Within LDA, ordered LiMg$_{0.75}$Cd$_{0.25}$ (R$\bar{3}$m) is found to have a density of electronic states g(E) within roughly 0.4 eV on either side of the Fermi level of 0.366 states/eV per atom.

Within PBE, LaPtInSi2 (Pmm2) is found to have a density of electronic states g(E) within roughly 0.4 eV on either side of the Fermi level of 0.343 states/eV per atom.

The point defect $\mathrm{Ba_{La}}$ in LiLaSb$_2$ (P4/nmm) (1-in-8 replacement) was studied in RPBE, where its density of electronic states g(E) within roughly 0.4 eV on either side of the Fermi level equals 0.294 states/eV per atom.

The point defect $\mathrm{Zn_{Al}}$ (site 2 of 4) in Nb$_3$Al$_8$ (C2/m) (1-in-24 replacement) was studied in r2SCAN, where its density of electronic states g(E) within roughly 0.4 eV on either side of the Fermi level equals 0.361 states/eV per atom.

The point defect $\mathrm{P_{Se}}$ (next to 1 Pt and 2 Ti) in TiPtSe$_2$Te$_2$ (Pm) (1-in-8 replacement) was studied in rev-vdW-DF2, where its density of electronic states g(E) within roughly 0.4 eV on either side of the Fermi level equals 0.291 states/eV per atom.

A neutral La-on-Fe antisite in LaFeSi (P4/nmm) (24-atom cell) was studied in PBEsol, where its density of electronic states g(E) within roughly 0.4 eV on either side of the Fermi level equals 0.853 states/eV per atom, its DOS spin polarization near E$_F$ equals -4.63 %, its total spin magnetic moment of the cell equals 1.668 μ_B and its largest local spin magnetic moment μ$_{spin}$ equals 0.620 μ_B.

fcc lanthanum was studied in PBEsol, where its density of electronic states g(E) within roughly 0.4 eV on either side of the Fermi level equals 1.666 states/eV per atom.

Within r2SCAN, Mg$_{14}$SiBi (Amm2) is found to have a density of electronic states g(E) within roughly 0.4 eV on either side of the Fermi level of 0.426 states/eV per atom.

Within SCAN, Hf$_3$CN$_2$ (P$\bar{3}$m1) is found to have a density of electronic states g(E) within roughly 0.4 eV on either side of the Fermi level of 0.260 states/eV per atom.

The point defect $\mathrm{Pd_{Pt}}^{×}$ (site 2 of 2) in PtPd$_2$NiSi$_4$ (Pm) (32 atoms/cell) was studied in PBEsol, where its density of electronic states g(E) within roughly 0.4 eV on either side of the Fermi level equals 0.281 states/eV per atom.

Within PBEsol, PtNiSi$_2$ (Pm) is found to have a density of electronic states g(E) within roughly 0.4 eV on either side of the Fermi level of 0.296 states/eV per atom.

Ag$_3$Sn (R$\bar{3}$m) was studied in r2SCAN, where its density of electronic states g(E) within roughly 0.4 eV on either side of the Fermi level equals 0.305 states/eV per atom and its max. Γ phonon freq. (computed cell) equals 141.2 1/cm.